Simulation summary

BLYP run on CoNi3Si4 (Pmc21), (010) surface, 11.3 Å film (remark: doubtful: it includes the strain energy of another functional's geometry) finished: surface energy σ = 2.18 J/m2
HISS run on Ba₂As (I4/mmm) finished: DOS near E_F (about ±0.4 eV) = 0.414 states/eV per atom
DFT-HSE06 run on La2AsSb (P4/mmm), (110) surface, 15.7 Å film finished: DOS near E_F (about ±0.2 eV) = 0.042 states/eV per atom
DFT-PBEsol run on Nb₂Au, slab cut parallel to the (100) plane, ~8 Å thick, outermost Nb replaced by W (remark: doubtful: the average over energy may be far from the value at the Fermi level itself, and can even change the other way) finished: DOS near E_F (about ±0.2 eV) = 0.830 states/eV per atom
PET-OMAD-S (machine-learned potential) run on AgInBi (Immm), (001) face, 11.7 Å thick film finished: surface energy σ = 0.73 J/m2
DFT-HSE06 run on CaNiCN, slab cut parallel to the (100) plane, thickness t ≈ 9 Å (ordered-cell indices) finished: calculated band gap = 0.00 eV
DFT (LDA) run on C₃NH₅Br (P1̄) finished: harmonic average of the effective mass of holes over crystal directions = 1.841 m0
DFT-r2SCAN run on Mn2Fe2Co3 (Imm2) (remark: doubtful: it includes the strain energy of another functional's geometry) finished: formation enthalpy = 0.29 eV per atom
DFT-PBEsol run on MnV₂Co₆Ge₃ (Immm) finished: DOS near E_F (about ±0.4 eV) = 0.801 states/eV per atom, spin polarization near E_F = 15.90 %, shear modulus (VRH average) = 89.04 GPa, Young's modulus (Voigt–Reuss–Hill average) = 235.7 GPa, largest normal-mode wavenumber at the simulation cell's Brillouin-zone center = 289.7 cm-1, maximum site-projected spin moment = 3.239 μ_B
DFT (LDA) run on Hf₂VS₄Te₂ (C2/m), isolated sheet, 2-layer-thick film finished: WF = 5.61 eV
DFT-r2SCAN run on KGeH₃ (P2₁/m) finished: atomic volume = 16.8 Å³ per atom
rev-vdW-DF2 run on Mo₂NbVSe₈ (Pmm2) (remark: doubtful: it includes the strain energy of another functional's geometry) finished: formation enthalpy = -0.71 eV per atom
optPBE-vdW run on Ta₄CuTe₄Se₄ (I4̄m2), substitutional W on the Ta site (W_Ta), sublattice concentration 1/8 finished: DOS near E_F (about ±0.4 eV) = 0.570 states/eV per atom
DFT-HSE06 run on ordered Mg₀.₅Hg₀.₅S (P1), substitutional Cd on the Mg site (Cd_Mg) (site 1 of 2), sublattice concentration 1/8 finished: substitutional energy = 1.58 eV
HISS run on SrAg2Te2 (C2/c), (001) surface, 6.8 Å film finished: calculated E_g^dir = 1.994 eV
BEEF-vdW run on SrCoRuGe₂ (I4̄m2), neutral native Ru interstitial (Ruᵢ), supercell size: 25 atoms finished: DOS near E_F (about ±0.4 eV) = 0.607 states/eV per atom